V_O + F near the interface of a-Al2O3 on a-In3GaZn2O8, 0.6 Å into the a-In3GaZn2O8 from interface 2 | DFT-HSE06 (remark: one site in one model; a lower structure may be missing; not checked against measurements) | binding energy (positive if bound) relative to interstitial F 5.9 Å into the amorphous In3GaZn2O8, Fermi level at the VBM of amorphous In3GaZn2O8 2.23 eV | E_bind (> 0 if bound) relative to interstitial F 5.9 Å into amorphous In3GaZn2O8, EF at mid-gap (a-In3GaZn2O8) 2.23 eV | binding energy relative to interstitial F 5.9 Å into amorphous In3GaZn2O8, bound positive, Fermi level at the amorphous In3GaZn2O8 conduction band edge 2.23 eV